Simulation summary

According to HSE06, Rb3K2I5 (rubidium potassium iodide) (space group C2/m) has a calculated least direct gap of 4.63 eV.
According to optB86b-vdW, Si2H3ClF4 (space group R3m) has a formation energy of -1.75 eV per atom.
At the r2SCAN level, BeV4SiSb2 (space group I4/mcm) (without spin polarization) shows a volume of 14.7 Å³ per atom.
At the r²SCAN+D4 level, hexagonal bromide of Millon's base shows a density of 7.62 g/cm³ and an energy above competing phases of 387 meV/atom.